- CrFePt₆ (P4/mmm): PET-OMat-S (machine-learned potential) volume 14.9 Å^3/atom
- La₂O₂Sn (I4/mmm): HISS+SOC volume 23.8 Å^3/atom
- Pb₅S₂Se₂Te (C2/m), uniaxial strain ∥ [010]: -0.75%: DFT-PBEsol volume 28.2 Å^3/atom
- Co₇IrTi₈ (I4/mmm): DFT (r2SCAN) volume 13.6 Å^3/atom
- AgAs₂AuCa₂ (P-6m2): DFT (r2SCAN) volume 22.4 Å^3/atom
- Ni₅Sn (R32), ferromagnetic order: DFT-PBEsol volume 11.8 Å^3/atom
- AsB₄BiSb₂ (Amm2): DFT (r2SCAN) volume 17.6 Å^3/atom
- Cl₂HfI₄Zr (C2), +1% (001) biaxial strain: r²SCAN+D3(BJ) volume 36.1 Å^3/atom
- CoIr (I4₁/amd): DFT-PBEsol volume 12.2 Å^3/atom
- F₆FeZr (Fm-3m): PET-OMat-S (machine-learned potential) volume 17.4 Å^3/atom
- Ag₃La₄Rh (Pmm2), -0.75% (100) biaxial strain: DFT-PBEsol volume 26.2 Å^3/atom
- Ni₄SnU (F-43m): DFT (r2SCAN) (remark: doubtful) volume 14.3 Å^3/atom
- Cr₂Mo₄Ta₃ (P-3m1): MACE-MPA-0 (machine-learned potential) volume 15.6 Å^3/atom
- MnFe2Pt9 (P4/mmm): hybrid DFT (HSE06) (remark: not the ground state) volume 14.8 Å^3/atom
- LiO₆ScSn₂ (R3): N12-SX volume 11.5 Å^3/atom
- Ba3GeS4 (P4/mmm): MACE-MPA-0 (machine-learned potential) volume 31.0 Å^3/atom